Simulation summary

With rSCAN, we obtain for CdZnTe2 [R-3m] (remark: doubtful: it includes the strain energy of another functional's geometry) a formation energy from the elements of -0.3 eV/atom. With PBE, we obtain for CoNiGe2 [Pmn21] (+2% biaxial strain in the (001) plane) an atomic volume of 14 Å³ per atom. Calculations on Sn3STe2 [P-3m1] (+2% uniaxial strain along [0001]) with PBE yield an elastic strain energy of 1.600 meV/atom and an axial stress under uniaxial loading (tensile positive) of 0.898 GPa. With r2SCAN, we obtain for Cd5PbS6 [Cm] (on the lattice of Cd5HgS6) a hole effective mass (harmonic mean over directions) of 1.416 m₀.